Q: What does r2SCAN+rVV10 give for tetragonal ZnP2 (001) covered by cubic BN (100)?
A: The work per unit area to separate the interface into two free surfaces is 1.41 J/m^2, the closest atomic contact across the interface is 1.66 Å and the interface dipole barrier is 2.71 eV.

Task: estimate the r2SCAN+rVV10 result for Pnma Nb2C(100) on Immm K2PtS2(011) (remark: this method failed a lab check: work of separation).
Answer: work per unit area to separate the interface into two free surfaces 1.12 J/m^2

Q: What does r2SCAN+rVV10 give for monoclinic CoGe (110) covered by bct In (001), lattice match 2?
A: The work per unit area to separate the interface into two free surfaces is 2.43 J/m^2, the closest atomic contact across the interface is 2.58 Å and the contact potential difference Φ(film) − Φ(substrate) is -0.751 eV.